Calculated properties

With r²SCAN, we obtain for Ca6PtO8 in #225 a number of 5d electrons per platinum atom in filled states of 7.7, a centroid of the occupied Pt 5d PDOS (E_VBM = 0) of -3.32 eV, a number of 2p electrons per oxygen atom in filled states of 5.3 and a centroid of the occupied O 2p PDOS (E_VBM = 0) of -2.35 eV.

With r²SCAN, we obtain for CrMn4Ru in #5 a number of 3d electrons per chromium atom in filled states of 5.0, an occupied Cr 3d band center relative to the Fermi level of -2.05 eV, a number of 3d electrons per manganese atom in filled states of 5.6, an occupied Mn 3d band center relative to the Fermi level of -3.17 eV, a number of 4d electrons per ruthenium atom in filled states of 7.6 and an occupied Ru 4d band center relative to the Fermi level of -2.15 eV.

Calculations on Ba3TaP3O in #62 with r2SCAN+rVV10 yield a number of 5p electrons per barium atom in filled states of 6.0, a centroid of the occupied Ba 5p PDOS (E_VBM = 0) of -12.70 eV, a number of 5d electrons per tantalum atom in filled states of 3.5, a centroid of the occupied Ta 5d PDOS (E_VBM = 0) of -2.65 eV, a number of 3p electrons per phosphorus atom in filled states of 4.4 and a centroid of the occupied P 3p PDOS (E_VBM = 0) of -1.29 eV.

Calculations on NiSbF in Pmmn with r²SCAN yield a number of 3d electrons per nickel atom in filled states of 8.8, an occupied Ni 3d band center relative to the Fermi level of -1.65 eV, a number of 5s electrons per antimony atom in filled states of 1.7, an occupied Sb 5s band center relative to the Fermi level of -9.44 eV, a number of 5p electrons per antimony atom in filled states of 2.9 and an occupied Sb 5p band center relative to the Fermi level of -3.84 eV.

With r²SCAN, we obtain for Rb4Mg3H10 in #64 a number of 4p electrons per rubidium atom in filled states of 6.0, a centroid of the occupied Rb 4p PDOS (E_VBM = 0) of -10.25 eV, a number of 1s electrons per hydrogen atom in filled states of 1.7 and a centroid of the occupied H 1s PDOS (E_VBM = 0) of -1.40 eV.

With r²SCAN, we obtain for tetragonal BIT a number of 6s electrons per bismuth atom in filled states of 1.8, a centroid of the occupied Bi 6s PDOS (E_VBM = 0) of -9.27 eV, a number of 6p electrons per bismuth atom in filled states of 1.3, a centroid of the occupied Bi 6p PDOS (E_VBM = 0) of -4.35 eV, a number of 3d electrons per titanium atom in filled states of 2.0 and a centroid of the occupied Ti 3d PDOS (E_VBM = 0) of -3.83 eV.

Calculations on MgPd4Zn2Ge in #123 with r²SCAN yield a number of 4p electrons per germanium atom in filled states of 3.1 and an occupied Ge 4p band center relative to the Fermi level of -4.23 eV.

Calculations on Ba3PuO6 in P21/c with r2SCAN+U yield a number of 5p electrons per barium atom in filled states of 5.9, a centroid of the occupied Ba 5p PDOS (E_VBM = 0) of -11.37 eV, a number of 6d electrons per plutonium atom in filled states of 1.7, a centroid of the occupied Pu 6d PDOS (E_VBM = 0) of -3.33 eV, a number of 5f electrons per plutonium atom in filled states of 4.7 and a centroid of the occupied Pu 5f PDOS (E_VBM = 0) of -1.99 eV.

With r2SCAN+rVV10, we obtain for Sn6As2Te3Se in #12 a number of 5s electrons per tin atom in filled states of 1.8, an occupied Sn 5s band center relative to the Fermi level of -6.32 eV, a number of 5p electrons per tin atom in filled states of 2.0, a number of 4s electrons per arsenic atom in filled states of 1.7, an occupied As 4s band center relative to the Fermi level of -10.73 eV and a number of 4p electrons per arsenic atom in filled states of 3.6.

With r2SCAN+rVV10, we obtain for Gd(OH)2Br in P21/m a number of 1s electrons per hydrogen atom in filled states of 0.3, a centroid of the occupied H 1s PDOS (E_VBM = 0) of -6.07 eV, a number of 4p electrons per bromine atom in filled states of 5.5 and a centroid of the occupied Br 4p PDOS (E_VBM = 0) of -1.54 eV.

Calculations on Rb3AlAs2 in Ibam with r2SCAN+rVV10 yield a number of 4p electrons per rubidium atom in filled states of 6.0, a centroid of the occupied Rb 4p PDOS (E_VBM = 0) of -12.31 eV, a number of 3p electrons per aluminum atom in filled states of 1.9, a number of 4s electrons per arsenic atom in filled states of 1.6, a centroid of the occupied As 4s PDOS (E_VBM = 0) of -9.66 eV and a number of 4p electrons per arsenic atom in filled states of 4.4.

Calculations on Zr3Rh2PtAl3 in #189 with r²SCAN yield a number of 3p electrons per aluminum atom in filled states of 2.3 and an occupied Al 3p band center relative to the Fermi level of -3.05 eV.